DFT results

crystal	theory	remark	reaction energy with each species adsorbed separately [eV]
dissociation step C2_ads → 2 C_ads on Ru(10-11)	r²SCAN+rVV10//rev-vdW-DF2	not checked against measurements	-1.73
the reaction cyclo[CH(O)CHCHCHCHCH]* → cyclo[CCHCHCH(O)CHCH]* + H* on Mo(110)	RPBE//rev-vdW-DF2	not checked against measurements	0.14